DFT results

| Crystal | Space group | System | Method | Remark | Result |
|---|---|---|---|---|---|
| PdCu4Zn5 | P4/mmm | (110) face, 8.3 Å film | r2SCAN+D3(BJ) | doubtful: the cells may differ in a second way, such as a distortion that only some of them made, so their differences needn't come from the stated change | work function 4.72 eV |
| MgP2H10O10 | P-1 | - | optB88-vdW | - | calculated widest gap near the Fermi level 5.571 eV; calculated gap between filled and empty levels 5.571 eV |
| Pu | Fddd | (010) surface, 6.9 Å film | GGA-PBEsol | - | density of states within about 0.2 eV of the Fermi level 3.139 states/eV per atom |
| rock-salt SnSe | Fm-3m | Te_Se defect, 1 in 16 | GGA-PBEsol | - | lattice constant a 5.967 Å; mean distance from the doped site to its 6 nearest neighbours 3.058 Å; change in volume per atom 1.125 % |
| Pt2ZnGe2 | - | (11-20)-oriented film, about 9 Å thick (on the ordered crystal's own axes) | GGA-PBEsol | - | work function 4.55 eV |
| BeZn2SeTe2 | P3m1 | (11-20) face, 4.1 Å film | BEEF-vdW | - | electron affinity 3.28 eV |
| AlBAs2 | R3m | neutral As_Al defect (site 2 of 2), 72-atom cell | GGA-PBEsol | - | calculated widest gap near the Fermi level 0.366 eV; calculated gap between filled and empty levels 0.366 eV |
| RbLaSe2 | R-3m | (11-20) surface, 17.6 Å film | r2SCAN+D3(BJ) | - | electron affinity 2.11 eV |
| Ba2Sc2O5 | Pbam | Se substituting for O (site 2 of 3), 1 in 20 | r²SCAN | - | substitution energy 4.13 eV |
| Ti2ZnO | P21/m | neutral Zn vacancy, 32-atom cell, from the pure elements | GGA-PBEsol | doubtful: it relaxed to a cell whose proportions differ from the given one's by over 8% | defect formation energy 2.12 eV |
| Co5Si3 | P6_3/mcm | Cu_Co defect (8-fold site), 1 in 20 | HSE | doubtful: the cells may be in different spin or electronic states, so their differences needn't come from the stated change | substitution energy 1.43 eV |
| In7GaAs5Sb3 | R3m | neutral As_In defect (site 5 of 7), 48-atom cell, from the pure elements | SevenNet-l3i5 (machine-learned potential) | - | defect formation energy 1.14 eV |
| Mg2PtGaO6 | R3 | Cd_Ga defect, 1 in 4 | r²SCAN | - | substitution energy 3.56 eV |
| Ge | P4_2/mnm | - | TASK | - | calculated smallest direct gap 1.664 eV |
| MgSn2ZnO4 | Pm | - | r2SCAN+D3(BJ) | - | calculated widest gap near the Fermi level 1.873 eV; calculated gap between filled and empty levels 1.873 eV |
| CdI2-type SiS2 | P-3m1 | - | r2SCAN+rVV10 | - | calculated widest gap near the Fermi level 1.708 eV; calculated gap between filled and empty levels 1.708 eV |
| Cu2SnS2Se | Cmc21 | - | r²SCAN | - | volume 21.0 Å³/atom |
| Y3Zn2Si4 | C2/m | (110) face, 11.3 Å film | r²SCAN | - | work function 3.56 eV |
| K2NaGaI4 | P2/m | neutral Na_K defect (site 1 of 2), 32-atom cell, from the pure elements | HSE | - | defect formation energy 0.47 eV |
| TaS2 | R-3m | Sc_Ta defect, 14.3% Sc | HSE06+D3(BJ) | doubtful: the cells may differ in a second way, such as a distortion that only some of them made, so their differences needn't come from the stated change | density of states within about 0.4 eV of the Fermi level 0.231 states/eV per atom |
| InGeTe | R-3m | 2D slab, 1 layer | rVV10 | doubtful | work function 5.22 eV |
| double perovskite MgLa2GeO6 | - | Fe_Mg defect, 1 in 4 | r2SCAN+rVV10 | - | net spin moment of the cell 4 μB; largest spin moment on one atom 3.503 μB |
| SrCaZnP2 | Cmc21 | - | GGA-PBEsol | - | transverse speed of sound in a polycrystal 3.091 km/s; elastic Debye temperature 360.5 K |
| ScNiAl | P31m | Ge_Al defect, 1 in 9 | GGA-PBEsol | - | density of states within about 0.4 eV of the Fermi level 0.666 states/eV per atom |